Simulation summary

Q: What does CCSD(T)//ωB97X-D3(BJ) give for the gas-phase dissociative ionization e⁻ + SiCl3(StBu) → SiCl2(StBu) + Cl⁺ + 2 e⁻ (remark: not checked against measurements)?
A: The thermochemical onset at 0 K is 17.52 eV.

Task: estimate the RPBE ΔSCF on r2SCAN+rVV10 geometries result for a C atom (bonded to O and 3 C) of intact adsorbed tBuOH on Ir(111), with a quarter layer of O in fcc hollows (2×2) (coverage 0.98 per nm²) (remark: not checked against measurements).
Answer: core-level C 1s binding-energy shift (relative to C bonded to O and 3 C in gaseous tBuOH, after adding the adsorbate-free surface's work function) -0.36 eV

Q: What does ωB97M-V//ωB97X-D3(BJ) give for the gas-phase silylation Rh(MeCp)(chd) + SiH4 → Rh(SiH3)(chd) + MeCpH (MeCpH: 1-methylcyclopentadiene, chd: 1,3-cyclohexadiene)?
A: The Eckart-barrier tunneling enhancement factor at the highest saddle point at 100 °C is 1, the Eckart-barrier tunneling enhancement factor at the highest saddle point at 200 °C is 1, the Eckart-barrier tunneling enhancement factor at the highest saddle point at 300 °C is 1 and the Eckart-barrier tunneling enhancement factor at the highest saddle point at 400 °C is 1.

Task: estimate the HSE06-D3(BJ)//r2SCAN+rVV10 result for the etch step *Ga + *NH2 + HF(g) + HF(g) → *Ga-F + HF(g) + NH3(g) (HF turning NH2 into NH3, with a second HF as the proton's relay) on GaN(0001) with 75% of the surface Ga atoms terminated by NH2 and 25% by NH3 (1.05 nm² cell) (remark: not checked against measurements; includes a rearrangement after desorption; the polar slab has an unscreened field).
Answer: ΔE_des for both gaseous products -0.70 eV

Task: estimate the r2SCAN molecular dynamics result for the recoil ejection of W from the surface of initially clean W(110) surface with O at a coverage of 10.6 × 10¹⁴ cm⁻² (kick along the outward normal to the W atom, which has 10 W-W and 3 W-O bonds to the surface and lies 1.16 Å below the highest atom, 0.85 nm² cell at 0 K, one trajectory after a recoil of 17.97 eV).
Answer: normal kinetic energy of the W atom at 13.65 fs 15.46 eV, normal kinetic energy of the W atom at 25.17 fs 13.49 eV, normal kinetic energy of the W atom at 39.76 fs 12.27 eV, normal kinetic energy of the W atom at 52.59 fs 10.75 eV, normal kinetic energy of the W atom at 69.16 fs 9.24 eV and normal kinetic energy of the W atom at 86.98 fs 6.39 eV

Q: What does rev-vdW-DF2 give for an ordered monolayer of the thiol C12H26S (R-SH → RS* + ½ H2, R = dodecyl) on adsorbate-free Ti(0001) surface (remark: this kind of calculation missed its lab check; r2SCAN+rVV10's magnetism here may be an artefact; at one density or more, without spin, though the layer may be magnetic)?
A: The energetically most favorable coverage on a per-molecule basis (out of 3.85, 4.49 and 5.39) is 3.85 molecules/nm².

Q: What does rev-vdW-DF2 give for the reaction Al(CH3CH(CH2)CH3)3* → Al(CH3CH(CH2)CH3)2* + CH3CH(CH2)CH3* on Al/Cu-terminated η2-CuAl(001) (axes b < c < a) (remark: this method puts whole depositions too far uphill; a pose with a barely broken bond is lower)?
A: The ΔE_rxn (species adsorbed separately) is -0.54 eV.

Task: estimate the HSE06 hybrid DFT result for a Ga vacancy near the interface of pseudomorphic Al0.25Ga0.75N on GaN(0001) (1.0 Å into the Al0.25Ga0.75N from interface 2, the N face, (000-1), of GaN against Al0.25Ga0.75N, at a site bonded to 4 N) (remark: one site in one model; this method missed its lab check).
Answer: trap energy ET − Ev in GaN band-edge reference, vertical transition 0 → -1 1.95 eV, energy gained by relaxing the defect in charge state -1 from the geometry of charge state 0 0.60 eV, trap energy ET − Ev in GaN band-edge reference, vertical transition -1 → 0 0.87 eV, energy gained by relaxing the defect in charge state 0 from the geometry of charge state -1 0.49 eV and mass-weighted structural difference between the equilibrium geometries in charge states 0 and -1 1.7 amu^½ Å